Simulation summary

| Formula | Case | Method | Remark | Result |
|---|---|---|---|---|
| gaseous CHF2OCH3 | name: difluoromethyl methyl ether | B2GP-PLYP-D3(BJ)//ωB97X-D3(BJ) | - | vertical ionization energy 11.86 eV; first adiabatic ionization energy 11.08 eV |
| gaseous IrMe | name: methyliridium | PBE0-D3(BJ)//ωB97X-D3(BJ) | not checked against measurements | vertical ionization energy 8.23 eV; first adiabatic ionization energy 8.21 eV; E(neutral) − E(anion) with both at the neutral equilibrium geometry 1.02 eV; adiabatic electron affinity 1.08 eV; anion VDE 1.07 eV |
| gaseous HfCpBr | name: bromo(cyclopentadienyl)hafnium | PBE0-D3(BJ)//ωB97X-D3(BJ) | not checked against measurements; a ground state's spin is unsure | vertical ionization energy 6.68 eV; first adiabatic ionization energy 6.39 eV; E(neutral) − E(anion) with both at the neutral equilibrium geometry 0.62 eV; adiabatic electron affinity 0.67 eV |
| gaseous CH2FCHF2 | name: 1,1,2-trifluoroethane | B2GP-PLYP-D3(BJ)//ωB97X-D3(BJ) | - | vertical ionization energy 12.68 eV; first adiabatic ionization energy 11.45 eV |
| gaseous Be(OH) | name: hydroxoberyllium | PBE0-D3(BJ)//ωB97X-D3(BJ) | not checked against measurements | vertical ionization energy 8.52 eV; first adiabatic ionization energy 8.34 eV; E(neutral) − E(anion) with both at the neutral equilibrium geometry 0.63 eV; adiabatic electron affinity 0.70 eV; anion VDE 0.79 eV |
| gaseous SeOF3 | name: trifluorooxoselenium | ωB97M-V//ωB97X-D3(BJ) | not checked against measurements | vertical ionization energy 12.27 eV; first adiabatic ionization energy 10.30 eV; E(neutral) − E(anion) with both at the neutral equilibrium geometry 4.06 eV; anion VDE 5.72 eV |
| gaseous ZrH4 | name: zirconium tetrahydride | ωB97M-V//ωB97X-D3(BJ) | not checked against measurements | vertical ionization energy 10.98 eV; adiabatic IE with rearrangement upon ionization 8.24 eV; E(neutral) − E(anion) with both at the neutral equilibrium geometry 0.70 eV; adiabatic electron affinity 0.99 eV; anion VDE 1.19 eV |
| gaseous MnBr(CO)3 | name: bromotricarbonylmanganese | B2GP-PLYP-D3(BJ)//ωB97X-D3(BJ) | not checked against measurements; the double hybrid and the other functionals disagree | vertical ionization energy 9.88 eV |
| gaseous ZrOF2 | name: difluorooxozirconium | ωB97M-V//ωB97X-D3(BJ) | not checked against measurements | vertical ionization energy 11.34 eV; first adiabatic ionization energy 10.46 eV; E(neutral) − E(anion) with both at the neutral equilibrium geometry 1.41 eV; adiabatic electron affinity 1.54 eV; anion VDE 1.67 eV |
| gaseous Ge2H4 | name: digermene | ωB97M-V//ωB97X-D3(BJ) | - | vertical ionization energy 8.02 eV |
| gaseous ZnMe(NSi2H6) | name: (disilylamido)(methyl)zinc | CCSD(T)//ωB97X-D3(BJ) | not checked against measurements | vertical ionization energy 9.37 eV; first adiabatic ionization energy 8.83 eV; adiabatic electron affinity 0.12 eV; anion VDE 1.37 eV |
| gaseous WH2Cl4 | name: tetrachlorodihydridotungsten | r2SCAN-D4//ωB97X-D3(BJ) | not checked against measurements | vertical ionization energy 9.84 eV; adiabatic IE with rearrangement upon ionization 7.62 eV; E(neutral) − E(anion) with both at the neutral equilibrium geometry 2.81 eV; adiabatic electron affinity 3.17 eV; anion VDE 3.43 eV |
| gaseous Si(NH2)(NMe2)3 | name: aminotris(dimethylamino)silane | r2SCAN-D4//ωB97X-D3(BJ) | not checked against measurements | vertical ionization energy 7.08 eV; first adiabatic ionization energy 6.71 eV |
| gaseous SO2Cl | name: chlorodioxosulfur | PBE0-D3(BJ)//ωB97X-D3(BJ) | not checked against measurements | vertical ionization energy 11.17 eV; first adiabatic ionization energy 10.01 eV; E(neutral) − E(anion) with both at the neutral equilibrium geometry 3.03 eV; anion VDE 4.55 eV |
| gaseous Hf(OH)2 | name: dihydroxohafnium | B2GP-PLYP-D3(BJ)//ωB97X-D3(BJ) | not checked against measurements | vertical ionization energy 6.93 eV; first adiabatic ionization energy 6.55 eV; adiabatic electron affinity 0.15 eV; anion VDE 0.32 eV |
| gaseous HfCl2(OMe) | name: dichloro(methoxo)hafnium | ωB97M-V//ωB97X-D3(BJ) | not checked against measurements | vertical ionization energy 7.38 eV; first adiabatic ionization energy 7.12 eV; E(neutral) − E(anion) with both at the neutral equilibrium geometry 0.90 eV; adiabatic electron affinity 0.95 eV; anion VDE 1.03 eV |
| gaseous GaMe2(iPr) | name: isopropyldimethylgallium | CCSD(T)//ωB97X-D3(BJ) | - | vertical ionization energy 8.83 eV |
| gaseous IrHCl3 | name: trichlorohydridoiridium | B2GP-PLYP-D3(BJ)//ωB97X-D3(BJ) | not checked against measurements | vertical ionization energy 9.32 eV; first adiabatic ionization energy 8.98 eV; E(neutral) − E(anion) with both at the neutral equilibrium geometry 3.06 eV; adiabatic electron affinity 3.41 eV; anion VDE 3.65 eV |
| gaseous Hf(O)H | name: hydridooxohafnium | PBE0-D3(BJ)//ωB97X-D3(BJ) | not checked against measurements | vertical ionization energy 7.55 eV; adiabatic IE with rearrangement upon ionization 7.31 eV; E(neutral) − E(anion) with both at the neutral equilibrium geometry 1.31 eV; adiabatic electron affinity 1.33 eV; anion VDE 1.41 eV |
| gaseous SnCl(OMe) | name: chloro(methoxo)tin | CCSD(T)//ωB97X-D3(BJ) | not checked against measurements | vertical ionization energy 10.12 eV; first adiabatic ionization energy 9.49 eV; E(neutral) − E(anion) with both at the neutral equilibrium geometry 0.79 eV; adiabatic electron affinity 1.07 eV; anion VDE 1.38 eV |
| gaseous H2SO4 | name: sulfuric acid | PBE0-D3(BJ)//ωB97X-D3(BJ) | - | vertical ionization energy 12.13 eV; first adiabatic ionization energy 11.17 eV |
| gaseous Nb(OEt)3 | name: triethoxoniobium | r2SCAN-D4//ωB97X-D3(BJ) | not checked against measurements | vertical ionization energy 5.31 eV; first adiabatic ionization energy 5.24 eV |
| gaseous BMe2(SMe) | name: (methanethiolato)dimethylborane | PBE0-D3(BJ)//ωB97X-D3(BJ) | not checked against measurements | vertical ionization energy 9.29 eV; first adiabatic ionization energy 8.82 eV |
| gaseous Mo(CO) | name: carbonylmolybdenum | r2SCAN-D4//ωB97X-D3(BJ) | - | vertical ionization energy 6.89 eV; first adiabatic ionization energy 6.64 eV |
| gaseous nPrCHO | name: butanal | r2SCAN-D4//ωB97X-D3(BJ) | this method's mean absolute error is over its lab check's limit | vertical ionization energy 9.56 eV |
| gaseous Hf(vinyl)Cl3 | name: trichloro(vinyl)hafnium | r2SCAN-D4//ωB97X-D3(BJ) | not checked against measurements | vertical ionization energy 10.17 eV; first adiabatic ionization energy 9.24 eV; E(neutral) − E(anion) with both at the neutral equilibrium geometry 0.71 eV; adiabatic electron affinity 0.93 eV; anion VDE 1.81 eV |
| gaseous TiEtCl2 | name: dichloro(ethyl)titanium | ωB97M-V//ωB97X-D3(BJ) | not checked against measurements | vertical ionization energy 7.94 eV; first adiabatic ionization energy 7.72 eV; E(neutral) − E(anion) with both at the neutral equilibrium geometry 0.90 eV; adiabatic electron affinity EA_ad (anion undergoes rearrangement) 1.52 eV; vertical detachment energy (VDE) of the structurally rearranged anion 1.94 eV |
| gaseous Ge(OMe) | name: methoxogermanium | CCSD(T)//ωB97X-D3(BJ) | not checked against measurements | vertical ionization energy 6.89 eV; first adiabatic ionization energy 6.46 eV; E(neutral) − E(anion) with both at the neutral equilibrium geometry 0.51 eV; adiabatic electron affinity 0.69 eV; anion VDE 0.83 eV |
| gaseous CoCl2(PMe3) | name: dichloro(trimethylphosphine)cobalt | B2GP-PLYP-D3(BJ)//ωB97X-D3(BJ) | not checked against measurements | vertical ionization energy 8.80 eV; E(neutral) − E(anion) with both at the neutral equilibrium geometry 1.81 eV; adiabatic electron affinity 2.10 eV; anion VDE 2.41 eV |
| gaseous SiHF2 | name: difluorosilyl radical | r2SCAN-D4//ωB97X-D3(BJ) | not checked against measurements | vertical ionization energy 9.75 eV; E(neutral) − E(anion) with both at the neutral equilibrium geometry 0.88 eV; anion VDE 2.06 eV |
| gaseous SnS2 | name: tin disulfide | r2SCAN-D4//ωB97X-D3(BJ) | not checked against measurements | vertical ionization energy 9.47 eV; first adiabatic ionization energy 9.47 eV; E(neutral) − E(anion) with both at the neutral equilibrium geometry 1.07 eV; adiabatic electron affinity 2.38 eV; anion VDE 3.03 eV |
| gaseous PMe2 | name: dimethylphosphorus | PBE0-D3(BJ)//ωB97X-D3(BJ) | not checked against measurements | vertical ionization energy 8.21 eV; first adiabatic ionization energy 7.98 eV; E(neutral) − E(anion) with both at the neutral equilibrium geometry 0.39 eV; adiabatic electron affinity 0.47 eV; anion VDE 0.50 eV |